Computed values

Crystal & Space group & System & Functional & Remark & Result \\
\hline
Ni8V & I4/mmm & - & PET-OMat-S (machine-learned potential) & - & volume 11 Å³ per atom \\
MnFe3Co3 & Fmm2 & +2.4% uniaxial strain along [010] & r²SCAN & - & lattice constant a 2.832 Å; lattice constant b 4.157 Å; lattice constant c 28.13 Å; density 8.008 g/cm³; mean distance to the nearest neighbour 2.437 Å; shortest distance from Co to its first shell of neighbours 2.418 Å \\
As4In7PSb2 & R3m & - & r²SCAN & - & energy of formation -0.3 eV per atom \\
Co2GeMg2 & P4/mbm & - & SevenNet-l3i5 (machine-learned potential) & - & energy of formation -0.1 eV per atom \\
HfN3NbZr & P3m1 & - & PET-OMat-S (machine-learned potential) & - & lowest optical phonon at the zone centre (negative if imaginary) 114.1 cm⁻¹ \\
C8H6N2O2Te4 & P-1 & (010) biaxial strain, ε = -1.5% & r2SCAN-L & - & density of states within about 0.4 eV of the Fermi level 0.094 states/eV per atom \\
CdHfO6Zn3 & R3m & - & r²SCAN & - & density 6.663 g/cm³; mean distance to the nearest neighbour 1.948 Å; lattice constant a 3.413 Å; lattice constant c 43.21 Å; mean distance from the Zn site to its first shell of neighbours 2.023 Å \\
CoCuRuTa & Pmmm & - & SOGGA & - & net moment 0.1 μB per atom \\
BIn3N2P2 & P3m1 & external pressure of 3 GPa & PBEsol & - & density of states within about 0.2 eV of the Fermi level 0.112 states/eV per atom \\
GeSb3Zr2 & P-4m2 & - & PBEsol & - & calculated band gap 0.0 eV \\
Co4Mo3Ni5 & P4/mmm & - & MACE-MPA-0 (machine-learned potential) & - & elastic constant C44 110.5 GPa; Poisson's ratio (Hill average) 0.307; longitudinal speed of sound in a polycrystal 5.800 km/s; transverse speed of sound in a polycrystal 3.061 km/s; elastic Debye temperature 447.9 K \\
BiH2LuO2S2 & Pm & - & HSE06 & - & volume 16 Å³ per atom \\
Ga2LaLuNi4 & P-6m2 & - & r²SCAN & - & volume 17 Å³ per atom \\
CoIn3Sb3 & Fmm2 & - & PET-OMat-S (machine-learned potential) & without LO-TO splitting & top optical phonon 150 cm⁻¹ \\
Al2AsGaIn3N5 & Cm & - & PET-OMat-S (machine-learned potential) & - & energy of formation -0.2 eV per atom \\
HfTi5C4 & P3m1 & - & r²SCAN & - & lattice constant a 3.102 Å; lattice constant c 15.32 Å; density 6.060 g/cm³; mean distance to the nearest neighbour 2.116 Å; shortest distance from Ti to its first shell of neighbours 2.068 Å; longest distance from Ti to its first shell of neighbours 2.219 Å \\